In the lab, unstrained O2Ti (rutile, P42/mnm) shows a highest zone-centre phonon of 826 cm⁻¹ (Raman-active B2g mode). brookite O2Ti (No. 61) (shear strain of +2.25% between the [100] and [001] directions) was studied in CHGNet 0.3.0 (machine-learned potential) (remark: without LO-TO splitting), where its top optical phonon equals 767 cm-1.
CF2Sc2 (No. 164) was studied in PET-MAD-S 1.6 (machine-learned potential) (remark: without LO-TO splitting), where its top optical phonon equals 676 cm-1.
PbMg3SeTe3 (P3m1) (on the lattice of HgMg3SeTe3) was studied in r2SCAN (remark: without LO-TO splitting), where its top optical phonon equals 316 cm-1.
MgTiRuIr (F-43m) (+2% biaxial strain in the (111) plane) was studied in HSE06 (remark: without LO-TO splitting), where its top optical phonon equals 359 cm-1.
RhGa2 (I4/mcm) was studied in r2SCAN (remark: doubtful; without LO-TO splitting), where its top optical phonon equals 254 cm-1.
BiI6In2Li (No. 146) was studied in HSE06 (remark: without LO-TO splitting), where its top optical phonon equals 163 cm-1.
Within r2SCAN+D3(BJ)-ATM, BiNa7O6 (No. 146) (remark: without LO-TO splitting) is found to have a top optical phonon of 551 cm-1.
La2NiZn (Amm2) (at 1.5 GPa) was studied in PBEsol (remark: without LO-TO splitting), where its top optical phonon equals 189 cm-1.
Within PBEsol, Al2B3N5 (I-4m2) (remark: without LO-TO splitting) is found to have a top optical phonon of 1119 cm-1.
Ba2BiLaO6 (No. 225) was studied in r2SCAN (remark: without LO-TO splitting), where its top optical phonon equals 695 cm-1.
Cl6In2NaSc (No. 146) was studied in PBEsol (remark: without LO-TO splitting), where its top optical phonon equals 289 cm-1.
Within PBEsol, Al3As3BSb (No. 156) (remark: doubtful: differences from other cells or methods may come from unequal k-meshes, smearings or other settings; without LO-TO splitting) is found to have a top optical phonon of 536 cm-1.
Within PBEsol, Br4Cu2KLi (No. 23) (remark: without LO-TO splitting) is found to have a top optical phonon of 304 cm-1.
AuBa2IrN (No. 123) was studied in r2SCAN (remark: without LO-TO splitting), where its top optical phonon equals 802 cm-1.
As2W (No. 12) was studied in PBEsol (remark: without LO-TO splitting), where its top optical phonon equals 296 cm-1.
Within r2SCAN, PbSnTe3Tl2 (No. 8) (remark: without LO-TO splitting) is found to have a top optical phonon of 143 cm-1.